First-principles data

According to r2SCAN+rVV10, Ge<sub>2</sub>H<sub>12</sub>B<sub>2</sub>N<sub>2</sub> (space group P2<sub>1</sub>/c) (under 2 GPa) has a calculated lowest direct band-gap energy E<sub>dir</sub> of 3.904 eV.